Computed values

With r²SCAN+rVV10, we obtain for the reaction Si-H + HCl → Si-Cl + H2 of one molecule with one Si-H bond in hydrogenated amorphous silicon carbonitride (SiCN:H) with 21% H (modelled as Si46N32C26H28) (at one 1.5 Å bond picked as typical, with the attacked Si bonded to H at 1.50, C at 1.78, C at 1.82 and C at 1.97 Å, and the leaving H to 1 Si) (remark: not checked against measurements; the glass is a bond-switching model; this glass's gap and easiest reactions may be those of defects) a pre-reactive complex energy relative to the separated reactants (free molecule and empty glass) of -0.54 eV.